DFT results

α-Al2O3 in R-3c, Ga on Al's site next to Zr on Al's site, charge 0, spin 1/2, about C1 symmetry, nucleus: Al with 6 O at 1.84 to 2.01 Å, 3.5 Å from the atom with the most spin / DD-PBE0 on HSE06 geometries (remark: this charge is never the stable one) / ²⁷Al quadrupolar coupling constant -6.10 MHz / local spin population from Voronoi analysis 0.005 electrons
wurtzite aluminum nitride, complex of Ti on the Al site and Hf on the Al site, charge -1, spin 3/2, about C1 symmetry, nucleus: Al with 4 N at 1.80 to 1.91 Å, 3.2 Å from the atom with the most spin / PBEsol on HSE06 geometries (remark: the ground state is unsure) / ²⁷Al quadrupolar coupling constant 4.20 MHz / local spin population from Voronoi analysis 0.017 electrons